DFT results

Task: estimate the r2SCAN-D4//ωB97X-D3(BJ) result for gaseous Si(tBu)Cl3 (name: (tert-butyl)trichlorosilane) (remark: not checked against measurements).
Answer: vertical ionization potential 9.93 eV, adiabatic ionisation potential (AIP) 9.11 eV and E(neutral) − E(anion) at the anion's equilibrium geometry 2.32 eV

Task: estimate the r2SCAN-D4//ωB97X-D3(BJ) result for gaseous SiF3(StBu) (name: (tert-butanethiolato)trifluorosilane) (remark: not checked against measurements).
Answer: vertical ionization potential 9.59 eV, adiabatic ionisation potential (AIP) 9.18 eV, AEA to a weakly bound anionic complex of fragments 1.15 eV and anion VDE (anion is a weakly bound complex of fragments) 3.35 eV

Q: What does PBE0-D3(BJ)//ωB97X-D3(BJ) give for gaseous RuH (name: ruthenium monohydride) (remark: not checked against measurements; not a one-electron transition, so may not be a spectrum's first strong band)?
A: The vertical ionization potential is 8.27 eV.

Q: What does B2GP-PLYP-D3(BJ)//ωB97X-D3(BJ) give for gaseous SnH2(PMe3) (name: dihydrido(trimethylphosphine)tin) (remark: not checked against measurements)?
A: The vertical ionization potential is 7.38 eV, the adiabatic ionisation potential (AIP) is 6.76 eV, the AEA to a weakly bound anionic complex of fragments is 0.13 eV and the anion VDE (anion is a weakly bound complex of fragments) is 1.35 eV.

Q: What does ωB97M-V//ωB97X-D3(BJ) give for gaseous Si(NCO)3 (name: tris(isocyanato)silicon) (remark: not checked against measurements)?
A: The vertical ionization potential is 8.55 eV, the adiabatic ionisation potential (AIP) is 7.09 eV, the EA_v is 1.91 eV, the EA_adiab is 2.94 eV and the E(neutral) − E(anion) at the anion's equilibrium geometry is 3.83 eV.

Q: What does CCSD(T)//ωB97X-D3(BJ) give for gaseous Nb(NMe2) (name: (dimethylamido)niobium) (remark: not checked against measurements)?
A: The vertical ionization potential is 6.29 eV, the adiabatic ionisation potential (AIP) is 6.01 eV, the EA_v is 0.66 eV, the EA_adiab is 0.70 eV and the E(neutral) − E(anion) at the anion's equilibrium geometry is 0.71 eV.

Q: What does ωB97M-V//ωB97X-D3(BJ) give for gaseous tBuCOOH (name: pivalic acid)?
A: The vertical ionization potential is 10.27 eV and the adiabatic ionisation potential (AIP) is 9.84 eV.

Q: What does PBE0-D3(BJ)//ωB97X-D3(BJ) give for gaseous GeF2Br2 (name: dibromodifluorogermane)?
A: The vertical ionization potential is 11.26 eV.

Task: estimate the r2SCAN-D4//ωB97X-D3(BJ) result for gaseous Se(CF3)2 (name: bis(trifluoromethyl)selenium) (remark: this method's mean absolute error is over its lab check's limit).
Answer: vertical ionization potential 10.30 eV

Q: What does CCSD(T)//ωB97X-D3(BJ) give for gaseous ZrClBr (name: bromochlorozirconium) (remark: not a one-electron transition, so may not be a spectrum's first strong band)?
A: The vertical ionization potential is 7.55 eV.

Task: estimate the B2GP-PLYP-D3(BJ)//ωB97X-D3(BJ) result for gaseous SbO2Br (name: bromodioxoantimony) (remark: not checked against measurements).
Answer: vertical ionization potential 11.30 eV, adiabatic ionisation potential (AIP) 10.77 eV, EA_v 1.99 eV, EA_adiab 3.30 eV and E(neutral) − E(anion) at the anion's equilibrium geometry 4.70 eV

Task: estimate the r2SCAN-D4//ωB97X-D3(BJ) result for gaseous TiOBr2 (name: dibromooxotitanium) (remark: not checked against measurements).
Answer: vertical ionization potential 10.43 eV, adiabatic ionisation potential (AIP) 10.15 eV, EA_v 2.26 eV, EA_adiab 2.53 eV and E(neutral) − E(anion) at the anion's equilibrium geometry 2.74 eV

Task: estimate the CCSD(T)//ωB97X-D3(BJ) result for gaseous TeH(SiMe3) (name: hydrido(trimethylsilyl)tellurium) (remark: not checked against measurements).
Answer: vertical ionization potential 8.23 eV and adiabatic ionisation potential (AIP) 7.99 eV

Task: estimate the CCSD(T)//ωB97X-D3(BJ) result for gaseous InMe(SiH3) (name: methyl(silyl)indium) (remark: not checked against measurements).
Answer: vertical ionization potential 6.80 eV, adiabatic ionisation potential (AIP) 5.91 eV, EA_v 1.10 eV, EA_adiab 1.69 eV and E(neutral) − E(anion) at the anion's equilibrium geometry 2.04 eV

Task: estimate the B2GP-PLYP-D3(BJ)//ωB97X-D3(BJ) result for gaseous SnMe2F2 (name: difluorodimethyltin) (remark: not checked against measurements).
Answer: vertical ionization potential 10.94 eV, adiabatic ionisation potential (AIP) 10.12 eV, EA_adiab 0.55 eV and E(neutral) − E(anion) at the anion's equilibrium geometry 2.44 eV

Q: What does PBE0-D3(BJ)//ωB97X-D3(BJ) give for gaseous W(NMe2) (name: (dimethylamido)tungsten) (remark: not checked against measurements)?
A: The vertical ionization potential is 6.15 eV, the adiabatic ionisation potential (AIP) is 6.14 eV, the EA_v is 0.29 eV, the EA_adiab is 0.46 eV and the E(neutral) − E(anion) at the anion's equilibrium geometry is 0.67 eV.